Calculated properties

With r²SCAN+rVV10, we obtain for hexagonal BiInF₈ in P6₂22 an energy separation to the next band at the valence band maximum of 0.11 eV, a minimum interband spacing to the next-higher band over near-edge electron states of 0.64 eV, a closest approach in energy of the top valence band to the next lower band around the VBM of 0.00 eV, an energy of the lowest opposite-spin conduction state above the conduction band minimum of 0.00 eV and a depth of the highest opposite-spin valence state below the valence band maximum of 0.00 eV.
With r²SCAN+rVV10, we obtain for triclinic AsClF₄ in P1 an energy separation to the next band at the valence band maximum of 0.69 eV, a minimum interband spacing to the next-higher band over near-edge electron states of 3.68 eV and a closest approach in energy of the top valence band to the next lower band around the VBM of 0.52 eV.
Calculations on rhombohedral ordered In₀.₅Al₀.₅F₃ in R-3 with r²SCAN+rVV10 yield an energy separation to the next band at the valence band maximum of 0.12 eV, a closest approach in energy of the top valence band to the next lower band around the VBM of 0.00 eV, an energy of the lowest opposite-spin conduction state above the conduction band minimum of 0.00 eV and a depth of the highest opposite-spin valence state below the valence band maximum of 0.00 eV.
With r²SCAN+rVV10, we obtain for monoclinic InZrF₇ in P2₁ an energy separation to the next band at the valence band maximum of 0.10 eV, a minimum interband spacing to the next-higher band over near-edge electron states of 1.07 eV, a closest approach in energy of the top valence band to the next lower band around the VBM of 0.00 eV, an energy of the lowest opposite-spin conduction state above the conduction band minimum of 0.00 eV and a depth of the highest opposite-spin valence state below the valence band maximum of 0.00 eV.
With r²SCAN+rVV10, we obtain for triclinic NaSbClF₅ in P1 an energy separation to the next band at the valence band maximum of 0.21 eV, a minimum interband spacing to the next-higher band over near-edge electron states of 4.26 eV and a closest approach in energy of the top valence band to the next lower band around the VBM of 0.06 eV.